Computed values

crystal  space group  case  method  remark  result
bare Pt(111)  -  C atom (in C12H9Co2O6; bonded to O and Co, and to Pt of the surface; one of 4 alike) of reacted dicobalt hexacarbonyl tert-butylacetylene (split into C12H9Co2O6 (on Pt) and H (on Pt)), coverage 0.94 per nm²  RPBE ΔSCF on r²SCAN+rVV10 geometries  its lab check passed, but had no case like this; other products may be lower  core-level C 1s binding energy (from the Fermi level, calibrated to one measured line) 285.57 eV
α-aluminium oxide  #167  V_Al-Y_Al associate, charge 0, spin 1/2, about C1 symmetry, nucleus: O with 3 Al at 1.87 to 1.98 Å, with the most spin  PBEsol on HSE06 geometries  a lower, rearranged state exists  isotropic ¹⁷O hyperfine coupling a -26.2 MHz; axial ¹⁷O hyperfine coupling b (A∥ = a + 2b) -86.4 MHz; quadrupole coupling eQVzz/h of ¹⁷O -7.84 MHz; net spin on the atom (in its Voronoi cell) 0.563 electrons
reaction Ni(Cp)* + H* → Ni* + CpH* on Ni/Si-terminated NiSi(010) (axes b < a < c)  -  -  harmonic transition-state theory on optB88-vdW//rev-vdW-DF2  the same calculation in rev-vdW-DF2 missed its lab check on barriers; the surface itself rearranges; the saddle is only one stage's, and another may be higher; DFT didn't follow the whole path  log10 of the forward rate constant in s⁻¹ (200 °C, per site at unit coverages) 3.0; log10 of the forward rate constant in s⁻¹ (300 °C, per site at unit coverages) 4.7; log10 of the forward rate constant in s⁻¹ (400 °C, per site at unit coverages) 5.8; log10 of the backward rate constant in s⁻¹ (300 °C, per site at unit coverages) 3.5
cubic calcium difluoride  -  point defect Ptᵢ  HSE06  a lower state may be missing; spin-orbit coupling matters here, and is left out; less sure for a partly filled d or f shell; the host's gap may be too narrow; this method missed its lab check  transition level above valence band (+2/+1) 3.85 eV; transition level below conduction band (+2/+1) 5.59 eV; transition level above valence band (+1/0) 4.76 eV; transition level below conduction band (+1/0) 4.68 eV; transition level above valence band (0/-2) 6.60 eV; transition level below conduction band (0/-2) 2.84 eV